DFT results

When ordered SnS₁.₅Te₀.₅ [No. 5] is calculated with r²SCAN, the effective mass of electrons is 0.35 m_0.

We ran PW91 on Ag [Fm-3m] (remark: doubtful) and found that its DOS within ~0.4 eV of E_F is 0.273 states/eV per atom.

We ran revPBE+D3(BJ) on a sheet of Sb2Se3 (two layers, turned 180°, Se over a deeper Se) and found that its ionisation energy is 5.03 eV.

When a sheet of CdI2 (two layers, parallel, I over I) is calculated with revPBE+D3(BJ)+SOC, the EA is 3.72 eV.

When Hg₂MgZnSe₂Te₂ [No. 25] (superlattice period 2 + 2) is calculated with PET-OMAD-S (machine-learned potential), the formation energy per atom is -0.44 eV atom⁻¹.

We ran r2SCAN+D3(BJ) on titanium molybdenum tungsten selenide (Ti₂MoWSe₈) [No. 187] (superlattice period 1 + 1) and found that its computed electronic band gap is 0.00 eV.

We ran WC on hafnium zirconium molybdenum nitride (HfZrMo₂N₄) [No. 187] (superlattice period 1 + 1) and found that its computed electronic band gap is 0.00 eV.

We ran MACE-MPA-0 (machine-learned potential) on CoNi₃Al₈ intermetallic [No. 12] and found that its VRH shear modulus G is 48.67 GPa, its modulus of elasticity (Hill average) is 126.8 GPa, its max. Γ phonon freq. (computed cell) is 296.5 1/cm, its ν (Hill average) is 0.302, its polycrystalline longitudinal sound velocity is 6.460 km s⁻¹ and its transverse sound velocity v_t of the polycrystalline aggregate is 3.439 km s⁻¹.

We ran LDA on AgPt intermetallic [No. 123] (superlattice period 1 + 1) (remark: doubtful) and found that its DOS within ~0.4 eV of E_F is 0.694 states/eV per atom.

When TaNbCN [No. 187] (superlattice period 4 + 4) is calculated with GGA-PBEsol, the formation energy per atom is -0.81 eV atom⁻¹.

When In2AlGaP4 [Pm] (1 + 1 superlattice) is calculated with GGA-PBE, the volume per atom is 23.6 Å³/atom.

When GeSe2 [P-3m1] is calculated with optB86b-vdW (remark: doubtful), the DOS within ~0.4 eV of E_F is 0.314 states/eV per atom.